- ordered KSe0.5S0.5 in #186, +4.5% equibiaxial strain in (0001): r²SCAN+D3(BJ)-ATM average volume per atom 32.7 Å^3/atom
- BaSrIrNiO6 in #216: LDA (remark: doubtful: the cell isn't fully relaxed) average volume per atom 11.9 Å^3/atom
- NaMgTlF4 in #107: r2SCAN wavenumber of the lowest-lying optical phonon at the Brillouin zone centre (negative if imaginary) 32.71 cm^-1, average ε∞ 2.533, directionally averaged long-wavelength refractive index 1.591, linear birefringence (e-ray index minus o-ray index) -0.070
- RbHgInF6 in #149: r2SCAN (remark: without LO-TO splitting) top zone-centre optical mode 470 cm^-1